At the r2SCAN+rVV10 level, MgSnN (space group C2/m) shows a spectral width of the indefinite-permittivity range of 1.36 eV and a mean imaginary part of the interband dielectric function from 800 to 2500 nm of 15.